Calculated properties

r2SCAN gives Cu10Si3 (space group P-43m) a D_calc of 7.82 g/cc, an E_hull (compound itself excluded from the hull) of 66 meV atom⁻¹, an atomization energy per atom of 4.08 eV atom⁻¹ and a total density of states (TDOS) at EF of 0.15 per eV per atom. r2SCAN+rVV10 gives PbSnS2 (space group Pmc21) a D_calc of 6.42 g/cc, an E_hull (compound itself excluded from the hull) of -2 meV atom⁻¹ and an atomization energy per atom of 3.78 eV atom⁻¹. Measurements on PbSnS2 (teallite, Pnma) find a density of 6.36 g/cm³ (measured specific gravity). r2SCAN gives KBa4Bi3O (space group I4/mcm) a D_calc of 5.92 g/cc, an E_hull (compound itself excluded from the hull) of -36 meV atom⁻¹ and an atomization energy per atom of 3.55 eV atom⁻¹. r2SCAN+rVV10 predicts that chalcopyrite LiInTe2 has a D_calc of 4.79 g/cc, an E_hull (compound itself excluded from the hull) of -31 meV atom⁻¹ and an atomization energy per atom of 3.07 eV atom⁻¹. Experiment gives it a density of 4.87 g/cm³ (tetragonal). r2SCAN+rVV10 predicts that CaGeTe2 (space group Pm) has a D_calc of 5.01 g/cc, an E_hull (compound itself excluded from the hull) of 47 meV atom⁻¹ and an atomization energy per atom of 3.77 eV atom⁻¹. r2SCAN gives BeSb2 (space group P41212) a D_calc of 5.24 g/cc, an E_hull (compound itself excluded from the hull) of 21 meV atom⁻¹ and an atomization energy per atom of 2.95 eV atom⁻¹. r2SCAN gives PdSiO2 (space group P63/mmc) a D_calc of 5.16 g/cc, an E_hull (compound itself excluded from the hull) of 546 meV atom⁻¹, an atomization energy per atom of 5.33 eV atom⁻¹ and a total density of states (TDOS) at EF of 0.40 per eV per atom. r2SCAN+U gives Ca4CrIrV2O12 (space group P-1) a D_calc of 5.36 g/cc and an E_hull (compound itself excluded from the hull) of 60 meV atom⁻¹. r2SCAN gives LiTaO3 (space group Pnna) a D_calc of 7.08 g/cc, an E_hull (compound itself excluded from the hull) of 36 meV atom⁻¹ and an atomization energy per atom of 6.52 eV atom⁻¹. In experiments on LiTaO3 (R3c), the density is 7.454 g/cm³. r2SCAN gives ZrSn2Se4 (space group Pbam) a D_calc of 5.04 g/cc, an E_hull (compound itself excluded from the hull) of 27 meV atom⁻¹ and an atomization energy per atom of 4.10 eV atom⁻¹. r2SCAN+rVV10 gives AgAuSe2 (space group C2/m) a D_calc of 8.93 g/cc, an atomization energy per atom of 3.10 eV atom⁻¹ and a total density of states (TDOS) at EF of 0.287 per eV per atom. r2SCAN predicts that Li2SrMgF6 (space group R3) has a D_calc of 3.53 g/cc, an E_hull (compound itself excluded from the hull) of 83 meV atom⁻¹ and an atomization energy per atom of 4.80 eV atom⁻¹. r2SCAN gives LaNb2O6 (space group Pnma) a D_calc of 5.90 g/cc, an E_hull (compound itself excluded from the hull) of 21 meV atom⁻¹, an atomization energy per atom of 6.94 eV atom⁻¹ and a total density of states (TDOS) at EF of 0.17 per eV per atom. r2SCAN+U gives CuTiO3 (space group Cc) a D_calc of 5.15 g/cc and an E_hull (compound itself excluded from the hull) of 77 meV atom⁻¹. r2SCAN+rVV10 gives Ag3PSe4 (space group C2) a D_calc of 5.89 g/cc, an E_hull (compound itself excluded from the hull) of 22 meV atom⁻¹ and an atomization energy per atom of 3.11 eV atom⁻¹. r2SCAN gives Zr7TaN8 (space group P63/mmc) a D_calc of 8.15 g/cc, an E_hull (compound itself excluded from the hull) of 38 meV atom⁻¹, an atomization energy per atom of 7.22 eV atom⁻¹ and a total density of states (TDOS) at EF of 0.28 per eV per atom.